Simulation summary

clean (110)-oriented InP surface, Si atom (in Cl3Si; bonded to 3 Cl, and to P of the surface) of the adsorbed product of the step Si2Cl6 → SiCl3* + SiCl3* (SiCl3 = trichlorosilyl), coverage 0.68 per nm² | PBEsol ΔSCF on r2SCAN+rVV10 geometries (remark: its lab check passed, but had no case like this; the product may have lower forms) | Si 2p3/2 core-level binding energy (CLBE, from the surface's pre-adsorption vacuum level, aligned to one measured peak) 107.68 eV
Si(100)-(2×1):H with H–Si–Si–H dimers, surface Si atom (bonded to 4 Si, and to Cu of the adsorbate; 1.1 Å below the adsorbate-free surface's top heavy atom) beside the adsorbed product of the step Si-H* + Cu(acac)2 → Si-Cu(acac)* + Hacac, coverage 0.85 per nm² | r2SCAN ΔSCF on r2SCAN+rVV10 geometries (remark: its lab check passed, but had no case like this; the product may have lower forms) | Si 2p3/2 core-level binding energy (CLBE, from the surface's pre-adsorption vacuum level, aligned to one measured peak) 104.06 eV | Si 2p3/2 core-level shift with respect to the substrate line 0.22 eV | ΔBE_initial(Si 2p3/2) vs. substrate peak 0.20 eV | final-state (screening) contribution to the Si 2p3/2 binding energy shift from the substrate line 0.02 eV
monoclinic HfO2 (-111) surface after fluorination (18.3 × 10¹⁴ F atoms/cm²), Si atom (bonded to O and 3 C) of intact adsorbed SiMe3(OMe), coverage 0.76 per nm² | PBEsol ΔSCF on r2SCAN+rVV10 geometries (remark: its lab check passed, but had no case like this; the surface is metastable, as it has a lower form; a bond of the surface opens) | Si 2p3/2 core-level binding energy (CLBE, from the surface's pre-adsorption vacuum level, aligned to one measured peak) 108.02 eV
clean (110)-oriented In0.5Ga0.5As surface, Si atom (bonded to N and 3 C) of intact adsorbed SiMe3(NMe2), coverage 0.69 per nm² | r2SCAN ΔSCF on r2SCAN+rVV10 geometries (remark: its lab check passed, but had no case like this; the alloy is an ordered stand-in) | Si 2p3/2 core-level binding energy (CLBE, from the surface's pre-adsorption vacuum level, aligned to one measured peak) 106.07 eV
adsorbate-free wurtzite-type ZnO(10-10), Si atom (in Cl3Si; bonded to 3 Cl, and to Zn of the surface) of the adsorbed product of the step SiCl3* → SiCl2* + Cl* (earlier: Si2Cl6 dissociates at its bond to SiCl3; SiCl3 = trichlorosilyl), coverage 0.75 per nm² | PBEsol ΔSCF on r2SCAN+rVV10 geometries (remark: its lab check passed, but had no case like this; the product may have lower forms) | Si 2p3/2 core-level binding energy (CLBE, from the surface's pre-adsorption vacuum level, aligned to one measured peak) 107.01 eV
clean Cu(111) surface, Si atom (bonded to 3 F, and to Cu of the surface) of intact adsorbed SiF3, coverage 1.14 per nm² | RPBE ΔSCF on r2SCAN+rVV10 geometries (remark: its lab check passed, but had no case like this) | Si 2p3/2 BE (vs. EF, one-point calibration to experiment) 101.67 eV
buckled-dimer Si0.5Ge0.5(100)p(2×2) surface without adsorbates, surface Si atom (bonded to Si and 2 Ge, and to C of the adsorbate; 0.5 Å below the adsorbate-free surface's top heavy atom) beside reacted Pt(MeCp)Me3 (split into C8H13Pt (on Ge and Si) and CH3 (on Si)), coverage 0.82 per nm² | PBEsol ΔSCF on r2SCAN+rVV10 geometries (remark: its lab check passed, but had no case like this; one random arrangement of the alloy; other products may be lower) | Si 2p3/2 core-level binding energy (CLBE, from the surface's pre-adsorption vacuum level, aligned to one measured peak) 104.30 eV | Si 2p3/2 core-level shift with respect to the substrate line 0.01 eV
bare W(110), Si atom (bonded to 2 H and 2 I, and to 4 W of the surface) of intact adsorbed SiH2I2, coverage 0.88 per nm² | r2SCAN ΔSCF on r2SCAN+rVV10 geometries (remark: its lab check passed, but had no case like this; at best metastable, as a reacted form is lower) | Si 2p3/2 BE (vs. EF, one-point calibration to experiment) 100.32 eV
clean (111)-oriented Cu2O surface, Si atom (bonded to N and 3 C) of intact adsorbed SiMe3(NMe2), coverage 0.81 per nm² | HSE06 ΔSCF on r2SCAN+rVV10 geometries (remark: its lab check passed, but had no case like this; another termination may be more stable; the surface is metastable, as it has a lower form) | Si 2p3/2 core-level binding energy (CLBE, from the surface's pre-adsorption vacuum level, aligned to one measured peak) 106.36 eV
bare 4H-SiC(11-20), surface Si atom (bonded to 3 C, and to N of the adsorbate; level with the adsorbate-free surface's top heavy atom) beside intact adsorbed SiMe3(NMe2), coverage 0.93 per nm² | PBEsol ΔSCF on r2SCAN+rVV10 geometries (remark: its lab check passed, but had no case like this; at best metastable, as a reacted form is lower) | Si 2p3/2 core-level binding energy (CLBE, from the surface's pre-adsorption vacuum level, aligned to one measured peak) 105.77 eV | Si 2p3/2 core-level shift with respect to the substrate line 0.20 eV
α-cristobalite SiO2(101) surface with 4.9 single silanol groups per nm², Si atom (in H5O3Si2; bonded to H, O and Si, and to O of the surface) of the adsorbed product of the step O-SiH2(SiH3)* + O3 → O-SiH(SiH3)(OOOH)* (earlier: Si3H8 binds at O-H and loses SiH3 as SiH4), coverage 0.61 per nm² | r2SCAN ΔSCF on r2SCAN+rVV10 geometries (remark: its lab check passed, but had no case like this; the product may have lower forms) | Si 2p3/2 core-level binding energy (CLBE, from the surface's pre-adsorption vacuum level, aligned to one measured peak) 107.32 eV | Si 2p3/2 core-level shift with respect to the substrate line -1.33 eV | ΔBE_initial(Si 2p3/2) vs. substrate peak -0.94 eV | final-state (screening) contribution to the Si 2p3/2 binding energy shift from the substrate line -0.39 eV
clean Pd(111) surface, Si atom (in SiH; bonded to H, and to 3 Pd of the surface) of reacted SiH4 (split into SiH (on Pd) and 3 × H (on Pd)), coverage 0.95 per nm² | r2SCAN ΔSCF on r2SCAN+rVV10 geometries (remark: its lab check passed, but had no case like this; other products may be lower) | Si 2p3/2 BE (vs. EF, one-point calibration to experiment) 99.45 eV